According to DFT (r2SCAN), Y2RhAgAl4 (Amm2) has a volume of 19.2 Å^3/atom.

According to DFT (LDA), YHSe2 (Pmn21) has a volume of 22.2 Å^3/atom.

At the OFR2 level, RhAu₂Zn₄ (I4/mmm, No. 139) shows a ΔH_f of -0.28 eV per atom.

At the DFT (r2SCAN) level, K₆O₂Se (P3̄1m, No. 162) shows a lowest zone-center optical phonon frequency (negative if imaginary) of 22.72 1/cm.

According to hybrid DFT (HSE06), silver selenogallate (P4̄m2, No. 115) has a calculated minimum direct energy gap of 0.951 eV. In the lab, AgGaSe2 (chalcopyrite, I-42d) shows a band gap of 1.83 eV (300 K).

According to DFT (r2SCAN), LaPdMnGe2 (I-4m2) (+2% biaxial strain in the (110) plane) has a lattice strain perpendicular to the (110) planes of -1.601 %.

According to DFT (PBEsol), Ba2SrIn2 (P-3m1) has a lowest zone-center optical phonon frequency (negative if imaginary) of 53.33 1/cm.

At the SevenNet-l3i5+D3(BJ) (machine-learned potential) level, BiCuO₂ (P6₃/mmc, No. 194) shows a Voigt–Reuss–Hill shear modulus of 18.25 GPa, a VRH-averaged elastic modulus E of 51.76 GPa, a second-order elastic constant C11 of 123.1 GPa, a second-order elastic constant C12 of 69.79 GPa, a second-order elastic constant C13 of 100.2 GPa and a second-order elastic constant C33 of 243.8 GPa.

At the SG4 level, Mg₂CdSnS₄ (R3m, No. 160) shows a ΔH_f of -0.91 eV per atom.

According to PET-MAD-S 1.6 (machine-learned potential), PbZn₃SSe₃ (Pmm2, No. 25) has a ΔH_f of -0.72 eV per atom.

At the DFT (PBEsol) level, K₂AcScSe₄ (P2/m, No. 10) shows a calculated bandgap energy of 1.62 eV.

At the rVV10 level, GdHBr₂ (P6₃/mmc, No. 194) (at the lattice parameters of ErHBr₂) shows a nearest-neighbor distance averaged over all atoms of 2.590 angstrom and an average nearest-neighbor distance at the 3-coordinate Gd site of 2.220 angstrom.